Calculated properties

Q: What does DFT (r2SCAN) give for a substitutional F impurity at the O site (FO) in ZnGaInO4 [P2/m, monoclinic] (Ga and Zn ordered in rows, charge +1, on the O site with 1 Zn at 1.98 Å and 3 In at 2.15 to 2.17 Å, atom: In with 5 O at 2.12 to 2.21 Å and 1 F at 2.31 Å, 2.3 Å from the defect)?
A: The ground-state Bader charge of In is 1.95 e and the defect-induced change in the Bader charge on indium is 0.01 e.

Q: What does DFT (r2SCAN) give for a substitutional Hf impurity at the In site (HfIn) in bixbyite In2O3 (charge +1, on the In site with 6 O at 2.13 to 2.23 Å, atom: In with 6 O at 2.17 to 2.24 Å, 3.4 Å from the defect)?
A: The ground-state Bader charge of In is 1.94 e and the defect-induced change in the Bader charge on indium is 0.00 e.